DFT results

r2SCAN run on ordered In0.375Ga0.5Al0.125P in #6, neutral Ga-on-In antisite defect (Ga_In) (site 1 of 3), relative to the pure elements, supercell of 32 atoms finished: defect formation enthalpy ΔH_f = -0.3 eV
SevenNet-0 (machine-learned potential) run on Li2TiN2 in P-3m1, neutral H interstitial, 45-atom cell, from the pure elements finished: defect formation enthalpy ΔH_f = 0.9 eV
MS-PBEl run on AuKRbSb in #11, neutral K vacancy (V_K), relative to the pure elements, supercell of 32 atoms (remark: doubtful: it includes the strain energy of another functional's geometry) finished: defect formation enthalpy ΔH_f = 1.3 eV
r2SCAN run on Al5Ni2CoRu2 in #123, neutral Al-on-Ni antisite defect (Al_Ni), relative to the pure elements, supercell of 40 atoms (remark: doubtful) finished: defect formation enthalpy ΔH_f = 1.4 eV
r2SCAN+D4 run on ordered BeHgS0.5Te1.5 in #25, neutral S-on-Te antisite defect (S_Te) (next to 2 Be), relative to the pure elements, supercell of 32 atoms (remark: doubtful: it includes the strain energy of another functional's geometry) finished: defect formation enthalpy ΔH_f = -0.6 eV
HSE06 run on YK2SbS4 in #10, neutral Y-on-Sb antisite defect (Y_Sb), relative to the pure elements, supercell of 32 atoms (remark: doubtful: it includes the strain energy of another functional's geometry) finished: defect formation enthalpy ΔH_f = -5.6 eV
r2SCAN run on Cu3FrS2 in #164, neutral Cu self-interstitial (Cu_i), relative to the pure elements, supercell of 36 atoms finished: defect formation enthalpy ΔH_f = 2.3 eV
PBEsol run on MoTiN2 in #194, neutral Ti-on-Mo antisite defect (Ti_Mo), relative to the pure elements, supercell of 32 atoms finished: defect formation enthalpy ΔH_f = -2.3 eV
LDA run on VZn2Ga in P4/mmm, neutral Ga vacancy, 32-atom cell, from the pure elements (remark: doubtful: it includes the strain energy of another functional's geometry) finished: defect formation enthalpy ΔH_f = 2.1 eV
LDA run on MgPd2Ga in Fm-3m, neutral Ga-on-Mg antisite, 32-atom cell, from the pure elements (remark: doubtful: it includes the strain energy of another functional's geometry) finished: defect formation enthalpy ΔH_f = 0.4 eV
HSE06 run on Zn2ScLa in #123, neutral Sc vacancy (V_Sc), relative to the pure elements, supercell of 32 atoms (remark: doubtful: it includes the strain energy of another functional's geometry) finished: defect formation enthalpy ΔH_f = 2.1 eV
r2SCAN+rVV10 run on Sn3Cu2AuNi6 in #139, neutral Sn-on-Cu antisite defect (Sn_Cu), relative to the pure elements, supercell of 24 atoms finished: defect formation enthalpy ΔH_f = 0.8 eV
SevenNet-l3i5 (machine-learned potential) run on Ga2InPtLa in #129, neutral La vacancy (V_La), relative to the pure elements, supercell of 30 atoms finished: defect formation enthalpy ΔH_f = 3.0 eV
MACE-MPA-0 (machine-learned potential) run on Sc2Sr2BaO6 in #139, neutral Sc-on-Sr antisite defect (Sc_Sr), relative to the pure elements, supercell of 33 atoms finished: defect formation enthalpy ΔH_f = -0.1 eV
BEEF-vdW run on InRu3Nb2 in #123, neutral Nb-on-In antisite defect (Nb_In), relative to the pure elements, supercell of 24 atoms (remark: doubtful: it includes the strain energy of another functional's geometry) finished: defect formation enthalpy ΔH_f = 0.4 eV
r2SCAN run on In3AlN4 in Pmn21, neutral In vacancy (site 2 of 3), 32-atom cell, from the pure elements finished: defect formation enthalpy ΔH_f = 6.0 eV
PBEsol run on Pt4SrGe2 in #136, neutral Sr vacancy (V_Sr), relative to the pure elements, supercell of 28 atoms finished: defect formation enthalpy ΔH_f = 2.9 eV
LDA run on Rh8La3Sr in #160, neutral Sr-on-La antisite defect (Sr_La) (next to 1 La, 12 Rh and 3 Sr), relative to the pure elements, supercell of 36 atoms (remark: doubtful: it includes the strain energy of another functional's geometry) finished: defect formation enthalpy ΔH_f = 1.2 eV
BEEF-vdW run on ordered Mg0.5Zn0.5MoN2 in #164, neutral N vacancy (V_N) (next to 3 Mg and 3 Mo), relative to the pure elements, supercell of 32 atoms finished: defect formation enthalpy ΔH_f = 3.3 eV
r2SCAN run on Sn4GeSi7 in #8, neutral Si vacancy (V_Si) (site 2 of 7), relative to the pure elements, supercell of 36 atoms (remark: doubtful: a label or description may not fit the structure that was computed) finished: defect formation enthalpy ΔH_f = 1.3 eV
LDA run on AlSbSe4 in #12, neutral Sb-on-Se antisite defect (Sb_Se) (next to 1 Al and 2 Sb), relative to the pure elements, supercell of 36 atoms (remark: doubtful: it includes the strain energy of another functional's geometry) finished: defect formation enthalpy ΔH_f = -0.8 eV
PBEsol run on HgSr2Ge in #225, neutral interstitial Ar (Ar_i), relative to the pure elements, supercell of 32 atoms (remark: doubtful) finished: defect formation enthalpy ΔH_f = 3.7 eV
r2SCAN run on Zn3HgCd2Te6 in #6, neutral Te vacancy (V_Te) (site 2 of 6), relative to the pure elements, supercell of 24 atoms finished: defect formation enthalpy ΔH_f = 2.8 eV
r2SCAN+SOC run on La3Cu8Zn in P3m1, neutral La vacancy (next to 12 Cu and 4 La), 36-atom cell, from the pure elements (remark: doubtful: it includes the strain energy of another functional's geometry) finished: defect formation enthalpy ΔH_f = 0.5 eV